## SiO₂ (01-11) (P3₂21) covered by BaMg₂Bi₂ (0001) (P-3m1)
r2SCAN+rVV10 with HSE06 band edges results
band offset VBM(film) − VBM(substrate): 5.30 eV
band offset CBM(film) − CBM(substrate): -2.00 eV

## Ba₂PCl (01-12) (R-3m) covered by Ca₂Sn (100) (Pnma)
r2SCAN+rVV10 with HSE06 band edges results
band offset VBM(film) − VBM(substrate): 1.56 eV
band offset CBM(film) − CBM(substrate): 0.119 eV

## GaAs (111)B (F-43m) covered by CaIn₂P₂ (0001) (P6₃/mmc), fit 2
r2SCAN+rVV10 with HSE06 band edges results
band offset VBM(film) − VBM(substrate): 0.358 eV
band offset CBM(film) − CBM(substrate): 0.193 eV

## CaO₂ (001) (I4/mmm) covered by CaO (100) (Fm-3m)
r2SCAN+rVV10 with HSE06 band edges results
band offset VBM(film) − VBM(substrate): 0.591 eV
band offset CBM(film) − CBM(substrate): 0.793 eV

## NaYS₂ (10-14) (R-3m) covered by SrO₂ (001) (I4/mmm)
r2SCAN+rVV10 with HSE06 band edges results
band offset VBM(film) − VBM(substrate): -1.30 eV
band offset CBM(film) − CBM(substrate): 0.220 eV

## CdBr₂ (0001) (P6₃mc) [4H polytype] covered by InSiTe₃ (0001) (P-31m)
r2SCAN+rVV10 with HSE06 band edges results
band offset VBM(film) − VBM(substrate): 2.52 eV
band offset CBM(film) − CBM(substrate): -0.495 eV

## FeAs₂ (101) (Pnnm) covered by PbS (100) (Fm-3m)
r2SCAN+rVV10 with HSE06 band edges results
band offset VBM(film) − VBM(substrate): 0.0401 eV
band offset CBM(film) − CBM(substrate): -0.840 eV

## Al₂O₃ (01-12) (R-3c) covered by GdAlO₃ (110) (Pnma)
r2SCAN+rVV10 with HSE06 band edges results
remark: 4f levels left out
band offset VBM(film) − VBM(substrate): -0.285 eV
band offset CBM(film) − CBM(substrate): -1.64 eV